Computed values

[DFT-r2SCAN] Y3Mg3PtGe2 (yttrium magnesium platinum germanide) [P-62m, No. 189]: electronic DOS at the Fermi energy = 0.29 per eV per atom
[DFT-r2SCAN] intermetallic Zr4Ni3Pd [Pmm2, No. 25]: C_abs/V of a small sphere in water (400–700 nm) = 14 μm²/μm³, C_abs/V of a small sphere in water (700–1350 nm) = 5.0 μm²/μm³
[DFT-r2SCAN] intermetallic Ta6Al7 [R-3m, No. 166]: real part of the dielectric function at 633 nm = 1.5, ε2 at 633 nm = 26
[DFT-r2SCAN] La2MoN3 (lanthanum molybdenum nitride) [Immm, No. 71]: C_abs/V of a small sphere in water (400–700 nm) = 20 μm²/μm³, C_abs/V of a small sphere in water (700–1350 nm) = 6.2 μm²/μm³
[DFT-r2SCAN] intermetallic Pd4Cu3Ga2 [P-3m1, No. 164]: B0 = 171 GPa
[DFT-HSE06] Cl4 I2 Pu1 Rb2 [C2/m, No. 12]: computed Eg^dir = 2.06 eV
[r2SCAN+rVV10] Br3 O1 U1 [P4_2/mnm, No. 136]: 6d-projected electron count per U site in the occupied bands = 1.8, occupied U 6d band centre relative to the VBM = -3.19 eV, 5f-projected electron count per U site in the occupied bands = 2.7, occupied U 5f band centre relative to the VBM = -1.35 eV, 2p-projected electron count per O site in the occupied bands = 4.4, occupied O 2p band centre relative to the VBM = -3.85 eV
[DFT-r2SCAN] FeIr5Al6 [Cmmm]: Drude plasma frequency = 5.01 eV, rms Fermi velocity ⟨v_F²⟩^(1/2) = 10.6 ×10⁵ m/s, ρ0λ product = 21.2 ×10⁻¹⁶ Ω m², lowest free-carrier plasma energy = 4.94 eV, maximum plasma energy ħω_p = 5.06 eV, resistivity–mean free path product along the best axis = 20.5 ×10⁻¹⁶ Ω m²
[r2SCAN+rVV10] Cs3BaSr2Cl9 (cesium barium strontium chloride) [P-3m1, No. 164]: ΔEf = -2.66 eV per atom
[r2SCAN+U] PbMnO(BO3) [Pnma]: ΔEf = -2.12 eV per atom
[DFT-HSE06] Cs2Mo3O(PO4)(P2O7)2 [P21/m]: computed Eg^dir = 1.24 eV
[r2SCAN+rVV10] YbBr2 (ytterbium bromide) [Pbcn, No. 60]: 5d-projected electron count per Yb site in the occupied bands = 1.0, occupied Yb 5d band centre relative to the VBM = -5.69 eV, 4f-projected electron count per Yb site in the occupied bands = 14, occupied Yb 4f band centre relative to the VBM = -0.11 eV, 4p-projected electron count per Br site in the occupied bands = 5.3, occupied Br 4p band centre relative to the VBM = -5.40 eV
[DFT-r2SCAN] intermetallic La2Pd3AgGa4 [P-4m2, No. 115]: electric field gradient Vzz at La = 5.09 ×10²¹ V/m², EFG asymmetry parameter η at the La site = 0.02, magnitude of the La quadrupole coupling constant = 25.3 MHz, La NQR frequency ν_NQR (highest line) = 5.43 MHz, electric field gradient Vzz at Ag = 3.29 ×10²¹ V/m², EFG asymmetry parameter η at the Ag site = 0.00
[DFT-HSE06] TbCuSnS3 [P21/m] (remark: 4f levels left out): computed energy band gap = 2.01 eV
[DFT-r2SCAN] RbTb(SeO4)2 [P-3] (remark: 4f levels left out): hull distance = 0.0 meV per atom, ρ_calc = 4.09 g/cm³
[DFT-HSE06] CoIn2O4 [Fd-3m]: computed energy band gap = 2.43 eV
[DFT-r2SCAN] ScMgIn [P-62m]: ΔEf = -0.37 eV per atom
[DFT-r2SCAN] SrCa2Cu2Ge2 [R-3m]: shortest Cu–Ge bond length = 2.56 Å, shortest Ca–Ge bond length = 2.91 Å, shortest Sr–Cu bond length = 3.36 Å
[DFT-r2SCAN] Ag2 Cl2 F4 Pt1 [C2/m, No. 12]: computed Eg^dir = 1.74 eV, computed Eg (with SOC) = 1.40 eV
[DFT-r2SCAN] intermetallic Ba2Ag3Sn5 [P-4m2, No. 115]: mean atoms-in-molecules (AIM) charge on Ba = 1.30 e, mean atoms-in-molecules (AIM) charge on Ag = -0.38 e, mean atoms-in-molecules (AIM) charge on Sn = -0.29 e
[DFT-r2SCAN] intermetallic Ni2In3 [P-3m1, No. 164]: C_abs/V of a small sphere in water (400–700 nm) = 15 μm²/μm³, C_abs/V of a small sphere in water (700–1350 nm) = 6.4 μm²/μm³
[DFT-r2SCAN] AgSiP [R3m]: electric field gradient Vzz at Ag = -23.5 ×10²¹ V/m², EFG asymmetry parameter η at the Ag site = 0.00, electric field gradient Vzz at Si = -4.43 ×10²¹ V/m², EFG asymmetry parameter η at the Si site = 0.00, electric field gradient Vzz at P = -2.50 ×10²¹ V/m², EFG asymmetry parameter η at the P site = 0.00
[DFT-r2SCAN] Mg2Ir2Al [Immm]: magnitude of the Al quadrupole coupling constant = 23.6 MHz, Al NQR frequency ν_NQR (highest line) = 6.73 MHz
[DFT-r2SCAN] intermetallic Sc4RuRh [P4/mmm, No. 123]: average Bader volume of Sc = 14.3 Å^3, average Bader volume of Ru = 31.1 Å^3, average Bader volume of Rh = 31.0 Å^3